DFT results

Bi₄SnS₇ (P-3m1), +2.4% uniaxial strain along [11-20]; HSE; calculated min. direct gap: 1.114 eV
SbS2 (C2/m), -1% biaxial strain in the (001) plane; r²SCAN+D3(BJ) (remark: without LO-TO splitting); top zone-centre optical mode: 484 1/cm
MgCd3SeTe3 (P3m1), +1.5% uniaxial strain along [11-20]; PBEsol+D3(BJ); calculated min. direct gap: 0.559 eV
Rh₉V₂Hf (P-3m1); HSE; DOS within ~0.4 eV of EF: 0.428 states/eV per atom
RhPdCaP₂ (I-4m2), on the lattice of CaPdNiP2; GGA-PBEsol; electron-phonon resistivity at 300 K: 22.4 μΩ-cm
Ge₃Si₇ (Imm2), +0.5% uniaxial strain along [010]; GGA-PBEsol; calculated E_gap: 0.29 eV [experimental value: Si0.7Ge0.3 (alloy, amorphous): optical gap 1.55 eV (film, hydrogenated (a-Si1-xGex:H), glow discharge)]
SrZnWO5 (C2/c); HSE; atomic volume: 13.7 A^3/atom
AlIn₂NSb₂ (P3m1), at 2 GPa; r²SCAN; volumetric change: -3.276 %
RbSbTe₂ (R-3m); r²SCAN; minimum optical phonon frequency ω_min at the Γ point (imaginary modes negative): 49.46 1/cm
MoP (P63/mmc); GGA-PBEsol; DOS within ~0.2 eV of EF: 0.432 states/eV per atom
Ge₂Sb₂Se₅ (R3m); rev-vdW-DF2 (remark: doubtful: the gap is so narrow that the bands may be crossed or inverted); calculated min. direct gap: 0.305 eV
Pd₂ScY (Fm-3m); r²SCAN; minimum optical phonon frequency ω_min at the Γ point (imaginary modes negative): 67.36 1/cm; electronic mean free path at room temperature: 6.896 nm
AlRu₄Nb₃ (I4/mmm); HSE; atomic volume: 14.9 A^3/atom
SrCu2SiSSe3 (P1); r²SCAN (remark: without LO-TO splitting); top zone-centre optical mode: 477 1/cm
Cd₂Pb₂SeSTe₂ (Pm); N12; atomic volume: 27.7 A^3/atom
Sn₂STe₃ (Cm); SCAN+rVV10; atomic volume: 36.1 A^3/atom
PtY₂P (Amm2), on the lattice of Ca2PtP; BEEF-vdW; DOS within ~0.2 eV of EF: 0.492 states/eV per atom; avg. Fermi velocity vF: 3.554 10⁵ m/s
GaIn (Fd-3m); HSE (remark: doubtful); avg. Fermi velocity vF: 11.59 10⁵ m/s
IrAl₂ (C2/m); AM05 (remark: doubtful: it includes the strain energy of another functional's geometry); formation energy per atom: -0.52 eV/atom
Al₄AsSb₃ (P3m1); DFT-LDA; calculated E_gap: 0.38 eV
TiAgKF₆ (P312); r²SCAN+D3(BJ)-ATM; minimum optical phonon frequency ω_min at the Γ point (imaginary modes negative): -36.11 1/cm; average electronic part of the relative permittivity: 2.248; zero-frequency electronic refractive index (directional average): 1.499; extraordinary minus ordinary refractive index: -0.102
MgLi₂GeTe₄ (I-4); r²SCAN; calculated E_gap: 1.45 eV
AgAu₃ (Fmmm); mBEEF; DOS within ~0.4 eV of EF: 0.274 states/eV per atom
In₂BaS₂Se₂ (Cccm); r²SCAN; static k value: 9.3